DFT results

With DFT (r2SCAN), we obtain for Cu8Co4Fe (space group C2/m, No. 12) (at p = 8 GPa) (remark: doubtful: the average over energy may be far from the value at the Fermi level itself, and can even change the other way) a density of states within about 0.4 eV of the Fermi level of 0.517 states/eV per atom. With SevenNet-0 (machine-learned potential), we obtain for UCa2Sb2O10 (space group C2/m, No. 12) (remark: without LO-TO splitting) a highest zone-center phonon frequency of 913 cm⁻¹. With hybrid DFT (HSE06), we obtain for PbB2Se4 (space group I422, No. 97) a volume of 22.3 Å³ per atom. Calculations on Al2Fe3Mn (space group Cmmm, No. 65) (at p = 2 GPa) with DFT (PBEsol) yield a lattice constant a of 3.994 Å, a lattice constant b of 11.92 Å, a lattice constant c of 2.790 Å, a density of 6.910 g/cm³, a mean distance to the nearest neighbour of 2.400 Å and a shortest distance from Mn to its first shell of neighbours of 2.372 Å. Calculations on PtB (space group I41/amd, No. 141) with MACE-MPA-0 (machine-learned potential) (remark: doubtful: it relaxed to a cell whose proportions differ from the given one's by over 8%) yield a formation energy of 0.12 eV per atom. Calculations on Cr2C (space group I4/mcm, No. 140) with DFT (PBEsol) yield a volume of 8.8 Å³ per atom. Calculations on La2Pd4Al3Si (space group P-4m2) (+0.8% biaxial strain in the (100) plane) with hybrid DFT (HSE06) (remark: doubtful) yield a density of states within about 0.2 eV of the Fermi level of 0.488 states/eV per atom. With SCAN, we obtain for TaSeS (space group R-3m, No. 166) a density of states within about 0.2 eV of the Fermi level of 0.542 states/eV per atom.